Relaxed structures from a DFT study of these cases:
- an O vacancy with added F near the interface of orthorhombic Hf0.5Zr0.5O2(100) on amorphous SiO2
- an O vacancy near the interface of orthorhombic Hf0.5Zr0.5O2(100) on amorphous SiO2

They can include metastable forms and reference structures, such as a clean host or a free molecule. Learned potentials proposed many of the starting structures, and made any amorphous part.

A periodic cell (FHf25O173Si37Zr25, charge +1), relaxed in HSE06:
261
Lattice="11.3069 0 0 0.0483 11.343 0 0 0 25.8547" pbc="T T T"
O 9.695 7.98 0.032
O 11.212 10.245 0.056
O 6.752 1.06 0.179
O 2.891 5.997 0.154
O 4.962 7.639 0.235
O 9.323 1.887 0.288
O 0.36 6.785 0.317
O 7.276 8.845 0.262
O 4.909 4.137 0.407
O 2.461 10.924 0.382
Zr 2.413 1.83 0.964
Zr 9.12 4.125 0.965
Hf 1.104 4.979 0.972
Hf 3.568 9.3 1.074
Zr 11.299 8.588 1.218
Zr 4.651 5.838 1.309
Zr 6.84 10.687 1.292
Hf 10.465 0.6 1.445
Hf 5.914 2.783 1.369
Hf 8.228 7.396 1.415
O 4.242 1.618 1.786
O 8.796 10.75 1.758
O 10.916 3.716 1.851
O 6.591 6.209 1.884
O 1.867 8.459 1.89
O 7.687 3.328 2.436
O 2.017 3.402 2.448
O 5.317 10.089 2.407
O 0.933 1.091 2.46
O 8.888 5.611 2.596
O 9.904 7.931 2.574
O 3.19 5.584 2.651
O 4.159 7.913 2.666
O 11.031 10.231 2.698
O 6.475 1.023 2.752
O 0.703 6.159 2.934
O 5.29 4.056 3
O 7.487 8.705 2.961
O 3.017 10.746 3.03
O 9.795 1.633 3.107
Zr 4.592 0.511 3.619
Zr 0.255 2.849 3.623
Zr 2.423 7.329 3.621
Zr 7.059 5.119 3.66
Zr 9.269 9.698 3.732
Hf 7.952 1.815 4.026
Hf 3.429 4.081 4.02
Hf 10.306 6.303 4.025
Hf 5.652 8.594 3.968
Hf 1.26 10.883 3.988
O 3.518 1.997 4.469
O 10.353 4.25 4.53
O 5.84 6.541 4.483
O 1.263 8.8 4.509
O 8.114 11.111 4.538
O 0.518 1.285 5.03
O 5.074 10.349 5.028
O 7.305 3.564 5.062
O 2.762 5.82 5.118
O 9.578 8.098 5.062
O 1.688 3.553 5.236
O 8.479 5.829 5.227
O 6.204 1.298 5.348
O 3.957 8.083 5.27
O 10.724 10.381 5.277
O 4.696 4.272 5.712
O 0.197 6.541 5.716
O 6.978 8.832 5.668
O 2.488 11.1 5.713
O 9.183 2.036 5.755
Zr 2.312 1.803 6.285
Zr 9.112 4.087 6.301
Zr 4.578 6.348 6.283
Zr 0.081 8.634 6.271
Zr 6.86 10.892 6.288
Hf 10.368 0.639 6.61
Hf 8.124 7.435 6.593
Hf 3.655 9.686 6.612
Hf 5.86 2.886 6.665
Hf 1.366 5.141 6.657
O 6.427 6.257 7.119
O 1.925 8.582 7.139
O 4.135 1.766 7.196
O 10.947 4 7.178
O 8.679 10.857 7.187
O 0.826 1.146 7.595
O 9.894 7.971 7.644
O 7.626 3.449 7.723
O 3.146 5.674 7.691
O 5.407 10.25 7.651
O 8.774 5.704 7.846
O 11.037 10.228 7.828
O 1.988 3.407 7.943
O 4.272 7.996 7.874
O 6.521 1.175 7.991
O 0.761 6.29 8.339
O 7.524 8.592 8.325
O 9.775 1.776 8.424
O 5.247 3.983 8.422
O 3.072 10.842 8.37
Zr 0.178 2.896 8.947
Zr 6.941 5.236 8.908
Zr 2.502 7.446 8.875
Zr 9.228 9.752 8.881
Zr 4.743 0.651 8.957
Hf 1.223 10.837 9.142
Hf 10.212 6.436 9.176
Hf 7.934 1.943 9.349
Hf 3.426 4.053 9.345
Hf 5.708 8.722 9.285
O 5.709 6.63 9.693
O 1.224 8.787 9.661
O 10.321 4.375 9.831
O 3.545 1.986 10.001
O 8.317 11.299 9.988
O 0.646 1.23 10.106
O 9.607 8.175 10.234
O 5.18 10.486 10.241
O 2.738 5.845 10.256
O 7.306 3.726 10.415
O 8.418 5.993 10.403
O 10.723 10.394 10.362
O 6.203 1.473 10.638
O 1.607 3.56 10.632
O 3.896 8.22 10.556
O 7.029 8.98 10.946
O 11.322 6.577 11.008
O 9.168 2.238 11.143
O 4.663 4.325 11.054
O 2.282 10.864 11.122
Zr 4.465 6.424 11.442
Zr 0.13 8.684 11.437
Zr 2.182 1.565 11.503
Zr 9.047 4.299 11.484
Hf 9.975 0.43 11.655
Zr 6.744 10.985 11.68
Hf 1.237 5.289 11.839
Hf 8.236 7.582 11.829
Hf 5.905 3.065 12.097
O 6.39 6.407 12.162
O 1.81 8.263 12.305
Hf 3.349 9.514 12.308
O 10.862 4.019 12.522
O 0.263 1.502 12.612
O 8.455 11.153 12.604
O 3.008 5.836 12.831
O 9.894 8.205 12.886
O 10.964 10.356 12.943
O 3.455 1.03 12.982
O 8.782 5.829 12.996
O 6.078 1.292 13.139
O 5.154 10.422 13.076
O 7.443 3.835 13.233
O 4.617 7.769 13.179
O 1.896 3.297 13.269
Si 0.289 2.896 13.392
O 7.294 8.319 13.532
O 4.538 3.441 13.587
Si 6.107 7.279 13.566
Si 4.782 0.533 13.772
O 0.799 5.868 13.77
Si 10.334 9.306 14.011
Si 7.791 5.188 14.123
O 2.708 9.881 14.186
Si 2.274 6.145 14.312
Si 3.164 3.534 14.376
O 6.483 6.062 14.618
O 0.293 8.762 14.843
O 11.079 2.714 14.877
O 9.201 9.624 15.13
O 2.879 4.907 15.174
O 2.518 7.455 15.201
Si 1.874 8.945 15.177
O 4.757 0.691 15.406
O 2.854 2.388 15.496
O 8.656 5.003 15.491
O 0.373 0.293 15.987
Si 11.103 1.764 16.159
Si 4.099 1.84 16.359
O 5.069 3.155 16.535
O 9.468 7.376 16.494
O 9.539 1.606 16.581
Si 9.201 8.979 16.622
Si 9.357 5.795 16.71
O 1.79 9.551 16.708
O 10.794 5.038 16.984
Si 0.556 10.484 17.157
O 0.523 2.627 17.338
O 7.496 3.076 17.338
O 7.784 9.206 17.427
O 10.444 9.703 17.392
Si 8.61 2.065 17.763
Si 6.011 3.596 17.756
O 3.683 1.411 17.873
Si 11.206 3.914 18.02
O 6.119 5.164 18.138
O 8.67 5.492 18.134
O 0.79 0.009 18.501
F 9.727 3.098 18.629
O 8.144 0.918 18.72
Si 7.085 8.913 18.887
O 5.571 2.745 19.047
Si 7.357 5.801 19.012
O 7.374 7.376 19.242
O 5.48 9.026 19.189
Si 4.262 1.836 19.345
O 0.556 4.339 19.371
O 1.263 6.87 19.687
O 7.793 9.941 19.92
Si 8.475 0.016 20.043
O 0.608 9.358 20.012
Si 0.345 10.929 19.984
O 4.731 0.527 20.133
O 10.092 11.203 20.132
O 3.305 2.646 20.381
O 7.461 5.054 20.427
Si 1.142 5.434 20.413
O 3.105 8.655 20.412
Si 1.56 8.209 20.563
Si 4.706 8.759 20.616
O 2.609 5.044 20.887
O 1.008 0.409 21.15
O 5.069 4.361 21.217
O 8.005 0.883 21.282
Si 3.564 3.882 21.437
O 5.243 7.428 21.361
Si 4.692 0.147 21.716
Si 6.574 4.607 21.709
O 0.177 5.516 21.698
O 5.056 9.921 21.688
O 1.034 7.943 22.071
O 7.214 3.237 22.241
O 3.27 0.418 22.362
O 5.761 1.025 22.545
Si 7.241 1.649 22.454
Si 1.7 0.636 22.584
O 6.514 5.753 22.846
Si 0.45 6.638 22.856
Si 5.49 7.013 22.915
O 3.348 3.656 23.024
O 1.387 2.116 23.153
O 4.107 6.676 23.652
O 10.403 6.776 23.705
O 1.246 10.903 23.69
O 8.092 1.403 23.802
O 1.639 6.245 23.846
O 6.193 8.212 23.763
Si 2.489 2.84 24.147
Si 2.853 6.949 24.678
O 3.295 1.728 24.969
O 2.696 8.476 25.168
Si 7.94 1.903 25.309
Si 10.2 6.444 25.299
Si 5.895 8.672 25.269
Si 1.151 11.085 25.28
O 1.862 3.576 25.498
O 10.691 4.805 25.548
O 5.224 10.096 25.647
O 7.452 3.403 25.658
O 0.595 1.208 25.79
O 8.651 5.896 25.84

A periodic cell (FHf25O173Si37Zr25, net moment 1 μB), relaxed in HSE06:
261
Lattice="11.3069 0 0 0.0483 11.343 0 0 0 25.8547" pbc="T T T"
O 9.695 7.984 0.034
O 11.206 10.254 0.064
O 6.746 1.065 0.174
O 2.889 5.997 0.165
O 4.964 7.643 0.246
O 9.314 1.88 0.271
O 0.357 6.786 0.328
O 7.276 8.845 0.266
O 4.91 4.138 0.41
O 2.459 10.92 0.371
Zr 2.415 1.835 0.958
Zr 9.118 4.124 0.956
Hf 1.102 4.976 0.963
Hf 3.565 9.287 1.051
Zr 11.295 8.594 1.219
Zr 4.651 5.837 1.312
Zr 6.834 10.691 1.283
Hf 10.459 0.605 1.443
Hf 5.917 2.783 1.366
Hf 8.231 7.396 1.415
O 4.242 1.621 1.79
O 10.912 3.711 1.848
O 8.789 10.751 1.758
O 6.593 6.206 1.881
O 1.865 8.463 1.888
O 7.687 3.33 2.434
O 2.015 3.407 2.449
O 5.317 10.094 2.404
O 0.928 1.094 2.465
O 8.889 5.612 2.595
O 9.905 7.933 2.576
O 6.474 1.027 2.75
O 3.196 5.589 2.66
O 4.154 7.92 2.666
O 11.025 10.235 2.7
O 0.704 6.159 2.94
O 5.29 4.056 3.002
O 7.486 8.698 2.966
O 3.012 10.757 3.038
O 9.789 1.636 3.106
Zr 4.588 0.514 3.618
Zr 0.255 2.852 3.622
Zr 2.421 7.333 3.622
Zr 7.058 5.122 3.659
Zr 9.263 9.7 3.733
Hf 7.948 1.818 4.026
Hf 3.428 4.084 4.024
Hf 10.305 6.304 4.026
Hf 5.649 8.598 3.967
Hf 1.255 10.888 3.99
O 3.514 1.999 4.473
O 10.35 4.251 4.529
O 5.837 6.544 4.479
O 1.258 8.803 4.508
O 8.108 11.113 4.536
O 0.512 1.29 5.034
O 5.069 10.352 5.029
O 7.302 3.566 5.061
O 2.757 5.824 5.121
O 9.574 8.101 5.063
O 1.685 3.556 5.238
O 8.477 5.831 5.227
O 6.2 1.301 5.348
O 3.954 8.087 5.27
O 10.72 10.384 5.28
O 4.693 4.275 5.713
O 0.192 6.543 5.719
O 6.973 8.834 5.668
O 2.479 11.102 5.718
O 9.178 2.037 5.755
Zr 2.307 1.806 6.289
Zr 9.108 4.089 6.304
Zr 4.574 6.352 6.286
Zr 0.076 8.638 6.276
Zr 6.855 10.895 6.292
Hf 10.364 0.642 6.616
Hf 8.12 7.436 6.595
Hf 3.648 9.689 6.616
Hf 5.856 2.888 6.668
Hf 1.363 5.144 6.662
O 6.424 6.256 7.117
O 1.921 8.581 7.138
O 4.129 1.768 7.196
O 10.942 4.002 7.179
O 8.675 10.859 7.184
O 0.824 1.149 7.602
O 9.891 7.972 7.644
O 7.623 3.451 7.721
O 3.143 5.677 7.69
O 5.401 10.252 7.651
O 8.77 5.705 7.846
O 11.032 10.233 7.833
O 1.981 3.412 7.947
O 4.267 7.998 7.873
O 6.514 1.179 7.99
O 0.757 6.292 8.34
O 7.519 8.593 8.32
O 9.77 1.78 8.422
O 5.242 3.982 8.421
O 3.065 10.842 8.373
Zr 6.938 5.236 8.915
Zr 2.498 7.447 8.883
Zr 9.221 9.754 8.887
Zr 4.736 0.657 8.966
Zr 0.173 2.898 8.955
Hf 10.209 6.436 9.182
Hf 1.218 10.841 9.154
Hf 5.704 8.723 9.287
Hf 7.929 1.944 9.355
Hf 3.424 4.05 9.355
O 5.707 6.632 9.687
O 1.216 8.79 9.659
O 10.323 4.376 9.836
O 3.531 1.984 10.002
O 8.301 11.299 9.974
O 0.629 1.233 10.116
O 9.603 8.175 10.231
O 5.171 10.488 10.24
O 2.732 5.842 10.254
O 7.305 3.727 10.414
O 8.416 5.991 10.402
O 10.713 10.397 10.366
O 6.197 1.476 10.638
O 1.608 3.557 10.641
O 3.894 8.219 10.551
O 7.026 8.982 10.939
O 4.668 4.327 11.047
O 11.315 6.576 11.011
O 9.162 2.236 11.141
O 2.268 10.87 11.124
Zr 4.458 6.423 11.446
Zr 0.122 8.686 11.446
Zr 2.163 1.575 11.525
Zr 9.042 4.3 11.498
Hf 9.983 0.435 11.669
Zr 6.738 10.987 11.68
Hf 8.23 7.58 11.833
Hf 1.221 5.281 11.854
Hf 5.909 3.072 12.114
O 6.384 6.402 12.153
O 1.81 8.262 12.29
Hf 3.342 9.519 12.309
O 10.854 4.01 12.535
O 0.256 1.507 12.627
O 8.45 11.154 12.594
O 2.997 5.841 12.823
O 9.884 8.212 12.882
O 10.957 10.353 12.942
O 3.453 1.027 12.974
O 8.781 5.832 12.991
O 6.069 1.293 13.139
O 5.152 10.42 13.068
O 7.458 3.838 13.235
O 4.617 7.758 13.184
O 1.869 3.295 13.302
Si 0.254 2.888 13.445
O 7.285 8.315 13.522
O 4.523 3.451 13.565
Si 6.109 7.261 13.569
Si 4.775 0.527 13.775
O 0.796 5.882 13.765
Si 10.323 9.308 14.02
Si 7.826 5.182 14.153
O 2.698 9.885 14.171
Si 2.27 6.163 14.311
Si 3.162 3.539 14.381
O 6.499 6.049 14.614
O 0.292 8.757 14.824
O 10.979 2.699 14.897
O 9.193 9.629 15.13
O 2.889 4.924 15.161
O 2.515 7.475 15.195
Si 1.862 8.965 15.183
O 4.74 0.666 15.401
O 2.876 2.395 15.493
O 8.706 5.006 15.493
O 0.391 0.388 16.031
Si 11.079 1.856 16.279
Si 4.112 1.831 16.363
O 5.108 3.118 16.518
O 9.431 7.389 16.496
Si 9.2 8.988 16.635
Si 9.483 5.787 16.7
O 1.776 9.599 16.691
O 9.584 1.585 16.795
O 10.998 5.241 16.785
Si 0.548 10.547 17.157
O 0.567 2.78 17.32
O 7.52 2.951 17.383
O 7.791 9.224 17.445
O 10.457 9.722 17.373
Si 0.761 4.363 17.645
Si 6.072 3.535 17.742
O 3.676 1.407 17.87
Si 8.615 1.977 17.997
O 6.222 5.112 18.066
O 8.814 5.416 18.121
O 0.793 0.017 18.529
O 7.951 0.674 18.66
Si 7.466 5.724 18.943
Si 7.115 8.851 18.896
F 9.428 2.716 19.128
O 5.539 2.763 19.055
O 7.404 7.302 19.153
O 5.509 8.996 19.203
Si 4.245 1.845 19.343
O 0.507 4.5 19.251
O 1.314 6.951 19.717
O 7.842 9.781 20.006
Si 0.295 10.97 19.999
Si 8.454 11.268 20.024
O 4.698 0.528 20.135
O 0.596 9.409 20.107
O 10.037 11.213 20.105
O 3.289 2.649 20.388
O 7.478 5.032 20.394
Si 1.115 5.477 20.361
O 3.123 8.74 20.447
Si 1.583 8.27 20.61
Si 4.729 8.782 20.629
O 2.568 5.051 20.895
O 0.931 0.476 21.169
O 5.05 4.391 21.198
O 7.914 0.789 21.273
Si 3.544 3.904 21.419
O 5.228 7.437 21.376
Si 4.669 0.155 21.716
Si 6.573 4.598 21.656
O 0.162 5.571 21.667
O 5.102 9.942 21.7
O 1.091 7.969 22.127
O 7.191 3.216 22.195
O 3.23 0.379 22.35
Si 7.206 1.631 22.42
Si 1.669 0.65 22.577
O 5.703 1.06 22.562
O 6.526 5.735 22.815
Si 0.466 6.646 22.845
Si 5.499 6.988 22.909
O 3.356 3.663 23.018
O 1.391 2.124 23.179
O 4.123 6.649 23.67
O 10.421 6.79 23.71
O 1.215 10.916 23.69
O 8.063 1.408 23.78
O 6.205 8.179 23.773
O 1.636 6.214 23.855
Si 2.507 2.85 24.142
Si 2.853 6.929 24.669
O 3.311 1.741 24.979
O 2.7 8.459 25.161
Si 7.931 1.905 25.285
Si 10.206 6.448 25.294
Si 5.9 8.663 25.265
Si 1.142 11.092 25.277
O 1.873 3.578 25.503
O 10.692 4.805 25.546
O 5.227 10.089 25.637
O 7.45 3.405 25.655
O 0.595 1.214 25.8
O 8.656 5.899 25.838

A periodic cell (FHf25O173Si37Zr25, charge -1), relaxed in HSE06:
261
Lattice="11.3069 0 0 0.0483 11.343 0 0 0 25.8547" pbc="T T T"
O 9.693 7.997 0.042
O 11.205 10.266 0.066
O 6.748 1.07 0.169
O 2.887 6.002 0.185
O 4.962 7.648 0.249
O 9.313 1.881 0.259
O 7.272 8.846 0.262
O 4.91 4.141 0.415
O 0.344 6.787 0.352
O 2.46 10.922 0.369
Zr 2.423 1.842 0.952
Zr 9.12 4.129 0.951
Hf 1.098 4.972 0.951
Hf 3.562 9.284 1.044
Zr 11.296 8.606 1.22
Zr 4.656 5.841 1.313
Zr 6.837 10.695 1.276
Hf 10.461 0.614 1.441
Hf 5.925 2.786 1.367
Hf 8.235 7.404 1.418
O 4.249 1.625 1.789
O 10.912 3.709 1.844
O 8.791 10.754 1.754
O 6.599 6.209 1.879
O 1.863 8.47 1.896
O 7.697 3.336 2.433
O 2.021 3.419 2.444
O 5.327 10.101 2.406
O 0.933 1.101 2.466
O 8.896 5.618 2.595
O 9.913 7.938 2.58
O 6.482 1.034 2.746
O 3.223 5.599 2.679
O 4.156 7.934 2.666
O 11.027 10.245 2.701
O 5.303 4.052 3.007
O 0.717 6.154 2.951
O 7.493 8.7 2.967
O 3.018 10.764 3.04
O 9.794 1.64 3.105
Zr 4.596 0.52 3.616
Zr 0.264 2.858 3.619
Zr 2.427 7.337 3.626
Zr 7.065 5.127 3.66
Zr 9.27 9.705 3.736
Hf 7.954 1.823 4.026
Hf 3.437 4.089 4.03
Hf 10.315 6.308 4.027
Hf 5.654 8.605 3.967
Hf 1.261 10.895 3.99
O 3.52 2.003 4.472
O 10.357 4.253 4.527
O 5.844 6.55 4.475
O 1.263 8.809 4.51
O 8.112 11.117 4.533
O 0.518 1.297 5.034
O 5.074 10.358 5.03
O 7.31 3.572 5.061
O 2.763 5.83 5.129
O 9.581 8.107 5.064
O 1.693 3.562 5.236
O 8.487 5.835 5.227
O 6.207 1.306 5.345
O 3.961 8.092 5.268
O 10.727 10.39 5.281
O 4.702 4.28 5.712
O 0.198 6.548 5.721
O 6.98 8.839 5.666
O 2.484 11.107 5.719
O 9.185 2.04 5.754
Zr 2.315 1.812 6.292
Zr 9.118 4.093 6.306
Zr 4.583 6.359 6.29
Zr 0.084 8.644 6.281
Zr 6.862 10.901 6.294
Hf 10.373 0.647 6.621
Hf 8.129 7.441 6.598
Hf 3.655 9.695 6.619
Hf 5.867 2.893 6.669
Hf 1.373 5.151 6.665
O 6.435 6.257 7.111
O 1.929 8.585 7.135
O 4.138 1.77 7.194
O 10.951 4.005 7.176
O 8.684 10.861 7.179
O 0.835 1.153 7.602
O 9.901 7.973 7.643
O 7.635 3.453 7.717
O 3.154 5.682 7.689
O 5.41 10.258 7.652
O 8.781 5.708 7.847
O 11.038 10.239 7.835
O 1.992 3.417 7.942
O 4.277 8.003 7.867
O 6.523 1.184 7.983
O 0.766 6.294 8.339
O 7.527 8.597 8.314
O 9.782 1.783 8.418
O 5.254 3.983 8.414
O 3.074 10.845 8.372
Zr 6.951 5.238 8.919
Zr 2.509 7.452 8.889
Zr 9.228 9.757 8.892
Zr 4.748 0.663 8.97
Zr 0.188 2.904 8.959
Hf 10.221 6.437 9.189
Hf 1.228 10.845 9.161
Hf 5.713 8.728 9.29
Hf 7.943 1.943 9.356
Hf 3.437 4.054 9.359
O 5.723 6.639 9.675
O 1.218 8.792 9.652
O 10.339 4.376 9.838
O 3.541 1.986 10
O 8.298 11.295 9.958
O 0.634 1.24 10.118
O 2.743 5.844 10.242
O 9.612 8.177 10.227
O 5.174 10.492 10.243
O 7.324 3.727 10.405
O 8.431 5.989 10.403
O 10.72 10.403 10.372
O 3.904 8.224 10.538
O 6.207 1.478 10.627
O 1.623 3.558 10.633
O 7.036 8.983 10.931
O 4.691 4.336 11.031
O 11.327 6.578 11.014
O 9.17 2.229 11.142
O 2.263 10.874 11.116
Zr 4.466 6.431 11.442
Zr 2.169 1.582 11.534
Zr 9.055 4.298 11.512
Zr 0.133 8.69 11.454
Hf 10.008 0.439 11.687
Zr 6.749 10.987 11.68
Hf 8.241 7.577 11.837
Hf 1.227 5.276 11.865
Hf 5.93 3.071 12.109
O 6.394 6.403 12.141
O 1.828 8.279 12.274
Hf 3.354 9.542 12.318
O 10.863 3.999 12.544
O 0.274 1.511 12.63
O 8.462 11.153 12.585
O 3 5.862 12.795
O 9.895 8.21 12.877
O 3.468 0.984 12.952
O 8.791 5.831 12.989
O 10.963 10.349 12.952
O 6.084 1.287 13.126
O 5.182 10.411 13.076
O 7.477 3.839 13.224
O 4.633 7.76 13.174
O 1.881 3.297 13.289
Si 0.264 2.884 13.477
O 4.526 3.414 13.52
O 7.295 8.31 13.515
Si 6.122 7.252 13.565
Si 4.794 0.522 13.777
O 0.826 5.869 13.771
Si 10.335 9.294 14.032
Si 7.853 5.176 14.173
O 2.706 9.889 14.167
Si 2.301 6.158 14.316
Si 3.182 3.53 14.369
O 6.511 6.04 14.602
O 0.316 8.733 14.804
O 10.988 2.675 14.913
O 2.994 4.935 15.108
O 9.208 9.594 15.142
O 2.55 7.482 15.175
Si 1.877 8.96 15.184
O 4.749 0.669 15.396
O 2.879 2.371 15.449
O 8.725 4.992 15.498
O 0.363 0.389 16.065
Si 11.089 1.888 16.348
Si 4.099 1.836 16.358
O 5.089 3.125 16.494
O 9.457 7.35 16.502
Si 9.224 8.938 16.65
Si 9.569 5.731 16.722
O 1.785 9.602 16.68
O 9.564 1.597 16.802
O 11.045 5.179 16.785
Si 0.551 10.541 17.165
O 0.571 2.763 17.382
O 7.481 2.949 17.369
O 7.807 9.192 17.449
O 10.474 9.689 17.383
Si 6.043 3.557 17.725
Si 1.036 4.404 17.663
O 3.67 1.394 17.857
Si 8.585 1.987 17.991
O 6.215 5.131 18.043
O 8.812 5.404 18.119
O 7.905 0.671 18.636
O 0.878 11.294 18.561
Si 7.47 5.717 18.926
Si 7.116 8.836 18.897
O 5.494 2.801 19.041
F 9.336 2.705 19.171
O 7.405 7.293 19.18
O 5.502 8.981 19.187
Si 4.21 1.871 19.329
O 0.377 4.484 19.265
O 1.243 6.954 19.745
O 7.821 9.787 20.004
Si 0.27 10.961 20.015
Si 8.428 11.278 19.996
O 4.686 0.556 20.121
O 10.013 11.229 20.061
O 0.542 9.406 20.219
Si 1.026 5.445 20.329
O 3.259 2.646 20.398
O 7.444 5.017 20.378
O 3.093 8.738 20.411
Si 1.559 8.251 20.63
Si 4.697 8.777 20.6
O 2.49 5.055 20.921
O 0.88 0.498 21.183
O 4.998 4.426 21.182
O 7.9 0.795 21.259
Si 3.493 3.925 21.399
O 5.19 7.442 21.373
Si 6.527 4.601 21.63
Si 4.647 0.158 21.692
O 0.118 5.575 21.688
O 5.066 9.942 21.669
O 7.126 3.214 22.186
O 1.153 7.944 22.177
O 3.208 0.383 22.333
Si 7.179 1.63 22.402
Si 1.649 0.658 22.568
O 5.69 1.031 22.564
O 6.498 5.735 22.799
Si 0.471 6.628 22.851
Si 5.474 6.988 22.897
O 3.35 3.665 23.011
O 1.38 2.124 23.195
O 4.107 6.651 23.68
O 10.43 6.816 23.726
O 1.211 10.921 23.691
O 8.049 1.426 23.764
O 6.189 8.176 23.767
O 1.615 6.177 23.898
Si 2.509 2.854 24.132
Si 2.837 6.918 24.674
O 3.315 1.749 24.979
O 2.684 8.45 25.173
Si 7.928 1.911 25.271
Si 10.206 6.46 25.296
Si 5.896 8.662 25.259
Si 1.143 11.101 25.274
O 1.876 3.579 25.503
O 10.689 4.809 25.542
O 5.225 10.09 25.635
O 7.451 3.41 25.657
O 0.598 1.221 25.805
O 8.657 5.908 25.841
